Calculated properties

r2SCAN on r2SCAN+rVV10 geometries run on AlN(10-10), with one NH2 on each top Al and one H on each top N, surface N atom (bonded to 3 Al, and to Al of the adsorbate; 1.7 Å below the adsorbate-free surface's top heavy atom) beside the adsorbed product of the step N-H* + AlMe2(OiPr) → N-AlMe(OiPr)* + CH4, coverage 1.08 per nm² (remark: the product may have lower forms) finished: Bader effective charge of nitrogen in the ground state = -2.40 e, QTAIM charge of N in the presence of the core hole, including the hole's charge = -1.77 e
r2SCAN on r2SCAN+rVV10 geometries run on pristine C54 TiSi2(001), N atom (bonded to 2 C and Hf, and to Ti of the surface; one of 2 alike) of intact adsorbed Hf(NMe2)4, adsorbed at an areal density of 0.64/nm² (remark: the thin slab distorts; the surface is metastable, as it has a lower form) finished: Bader effective charge of nitrogen in the ground state = -1.31 e, QTAIM charge of N in the presence of the core hole, including the hole's charge = -1.22 e, Bader electrons gained by the adsorbate upon core-hole creation (overestimates the charge transfer) = 0.53
r2SCAN on r2SCAN+rVV10 geometries run on amorphous Al2O3 with 7.2 OH per nm², N atom (bonded to 3 H, and to Al of the surface) of intact adsorbed NH3, coverage 0.90 per nm² (remark: one small patch, and a learned potential made the glass; the surface is metastable, as it has a lower form) finished: Bader effective charge of nitrogen in the ground state = -1.34 e, QTAIM charge of N in the presence of the core hole, including the hole's charge = -1.33 e, Bader electrons gained by the adsorbate upon core-hole creation (overestimates the charge transfer) = 0.11
r2SCAN on r2SCAN+rVV10 geometries run on bare Mo(110), N atom (bonded to O, and to 3 Mo of the surface) of intact adsorbed NO, coverage 0.89 per nm² finished: Bader effective charge of nitrogen in the ground state = -0.74 e, QTAIM charge of N in the presence of the core hole, including the hole's charge = -0.76 e, Bader electrons gained by the adsorbate upon core-hole creation (overestimates the charge transfer) = 0.87
r2SCAN on r2SCAN+rVV10 geometries run on Si(100)-(2×1), with one OH and one H on each dimer, and every OH on the same side of the row, N atom (in C6H16HfN2; bonded to 2 C and Hf; one of 2 alike) of the adsorbed product of the step O-H* + O-Hf(NEtMe)3* → (O)2Hf(NEtMe)2* + HNEtMe (earlier: Hf(NEtMe)4 binds at O-H and loses NEtMe as HNEtMe), coverage 0.85 per nm² (remark: the product may have lower forms) finished: Bader effective charge of nitrogen in the ground state = -1.31 e, QTAIM charge of N in the presence of the core hole, including the hole's charge = -1.20 e, Bader electrons gained by the adsorbate upon core-hole creation (overestimates the charge transfer) = 0.18, range of initial-state N 1s core-level shifts among like atoms (max − min) = 0.16 eV
r2SCAN on r2SCAN+rVV10 geometries run on OH-terminated α-cristobalite SiO2(101) bearing 4.9 single Si–OH groups per square nanometer, N atom (in C12H34N4Zr; bonded to H, 2 C and Zr; donating an H bond to O) of reacted Zr(NEtMe)4 (turned into C12H34N4Zr (with H2 from the slab, on O)), adsorbed at an areal density of 0.61/nm² (remark: other products may be lower) finished: Bader effective charge of nitrogen in the ground state = -1.27 e, QTAIM charge of N in the presence of the core hole, including the hole's charge = -1.22 e, Bader electrons gained by the adsorbate upon core-hole creation (overestimates the charge transfer) = 0.10
DFT (r2SCAN) run on beta-Si3N4 (space group P63/m), Sc at the Si position (Sc_Si), net charge -1 e finished: average Bader charge of 4 N atoms 2.0 Å from the defect center = -2.19 e, Bader atomic charge at a single N site (distance to defect centre: 2.9 Å) = -2.32 e, average Bader charge of 3 Si atoms 3.0 Å from the defect center = 3.09 e, average Bader charge of 3 Si atoms 3.1 Å from the defect center = 3.09 e, average Bader charge of 2 Si atoms 3.2 Å from the defect center = 3.09 e, Bader atomic charge at a single N site (distance to defect centre: 3.2 Å) = -2.31 e
DFT (r2SCAN) run on added nitrogen atom in amorphous TaN, in one simulation cell, at the highest saddle point of the most favorable long-range diffusion path, 1.93, 1.97 and 1.98 Å from neighboring Ta atoms (remark: a learned potential made the glass) finished: atoms-in-molecules (AIM) net charge on the N atom = -1.49 e, approx. partial volume V_N = 10.2 Å^3, displacement of the most displaced host atom (N) = 0.41 Å
r2SCAN on r2SCAN+rVV10 geometries run on Ir(111)-(2×2) with 0.25 ML of O in fcc sites, N atom (in C10H28N5Ta; bonded to H, 2 C and Ta) of reacted Ta(NMe2)5 (split into C10H28N5Ta (on Ir and O) and 2 × H (on Ir)), adsorbed at an areal density of 0.98/nm² (remark: other products may be lower) finished: Bader effective charge of nitrogen in the ground state = -1.19 e, QTAIM charge of N in the presence of the core hole, including the hole's charge = -1.22 e, Bader electrons gained by the adsorbate upon core-hole creation (overestimates the charge transfer) = 0.46
r2SCAN on r2SCAN+rVV10 geometries run on pristine TiN (100) facet, surface N atom (bonded to 5 Ti, and to Hf of the adsorbate; level with the adsorbate-free surface's top heavy atom) beside intact adsorbed Hf(OMe)4, adsorbed at an areal density of 0.86/nm² finished: Bader effective charge of nitrogen in the ground state = -1.78 e, QTAIM charge of N in the presence of the core hole, including the hole's charge = -1.48 e
DFT (r2SCAN) run on Pt (space group Fm-3m), N interstitial at the (111) intrinsic stacking fault finished: QTAIM charge of N at the energetically most favorable site in the fault = -0.73 e, distance between nitrogen and its closest atom at the energetically most favorable site in the fault = 1.927 Å, Q_Bader(N), far from the fault = -0.73 e, shortest interatomic distance to N at a site far from the fault = 1.923 Å, V_rel (far from the fault) = 10.9 Å^3
DFT (r2SCAN) run on wurtzite GaN (space group P63mc), Ge at the Ga position (Ge_Ga), charge +1, atom: N with 1 Ge at 1.88 Å and 3 Ga at 1.99 to 2.00 Å, 1.9 Å from the defect finished: ground-state partial charge on nitrogen from Bader analysis = -1.61 e, change in N Bader charge relative to the perfect crystal = 0.00 e
r2SCAN on r2SCAN+rVV10 geometries run on Ru(0001), with a quarter layer of O in hcp hollows (2×2), N atom (in C2H6N; bonded to 2 C, and to 2 Ru of the surface) of the adsorbed product of the step Ti(NMe2)4 → Ti(NMe2)3* + NMe2*, coverage 0.99 per nm² (remark: the product may have lower forms) finished: Bader effective charge of nitrogen in the ground state = -1.08 e, QTAIM charge of N in the presence of the core hole, including the hole's charge = -1.12 e, Bader electrons gained by the adsorbate upon core-hole creation (overestimates the charge transfer) = 0.72
DFT (r2SCAN) run on Si2N2O (space group Cmc21), vacancy of Si next to interstitial H, charge -3, atom: N with 2 Si at 1.62 Å, 1.8 Å from the defect finished: ground-state partial charge on nitrogen from Bader analysis = -2.21 e, change in N Bader charge relative to the perfect crystal = 0.10 e
DFT (r2SCAN) run on MIM structure with a monoclinic HfO2(010) dielectric, TiN(001) electrodes and 7.5 × 10¹⁴ cm⁻² of excess O, N atom (bonded to 5 Ti at 1.89 to 2.33 Å and 1 Al at 2.28 Å; bonded to the added Al; 0.3 Å into the electrode from the electrode's outer plane) at Al on N's site (in the electrode's outer plane) in a stack (remark: one small model of the interface; includes a wider rearrangement of the stack; atoms move off their sites) finished: Bader atomic charge QB(N) in the electronic ground state = -1.76 e
r2SCAN on r2SCAN+rVV10 geometries run on bare NiAl(110), N atom (bonded to H, N and C) of intact adsorbed benzotriazole, coverage 1.08 per nm² finished: Bader effective charge of nitrogen in the ground state = -0.86 e, QTAIM charge of N in the presence of the core hole, including the hole's charge = -1.01 e, Bader electrons gained by the adsorbate upon core-hole creation (overestimates the charge transfer) = 0.93
DFT (r2SCAN) run on monoclinic Ga2O3, complex formed by N at the O position and C at the O position (N_O–C_O), charge +1, on the O site with 3 Ga at 1.84 to 1.94 Å, atom: N with 1 C at 1.30 Å and 2 Ga at 1.93 to 2.08 Å, part of the defect finished: ground-state partial charge on nitrogen from Bader analysis = -1.45 e
r2SCAN on r2SCAN+rVV10 geometries run on bare CoSi2(111), ending in a Si-Co-Si trilayer, N atom (in C3H10AlN; bonded to 3 C and Al) of reacted AlH3(NMe3) (split into C3H11AlN (on Co and Si) and H (on Co)), coverage 0.91 per nm² (remark: other products may be lower) finished: Bader effective charge of nitrogen in the ground state = -1.29 e
DFT (r2SCAN) run on added nitrogen atom in amorphous Ta2N, in one cell, at the highest saddle of the easiest endless path, with nearby atoms Ta 2.00, Ta 2.03, Ta 2.18, Ta 2.22, Ta 2.54 Å away (remark: a learned potential made the glass) finished: atoms-in-molecules (AIM) net charge on the N atom = -1.64 e, approx. partial volume V_N = 11.1 Å^3, displacement of the most displaced host atom (Ta) = 0.74 Å